Simulation summary

compound; symmetry; functional; B_0 [GPa]
Pt2CdCu; P4mm; GGA-PBEsol; 183
SrPbHf2O6; Imm2; GGA-PBEsol; 166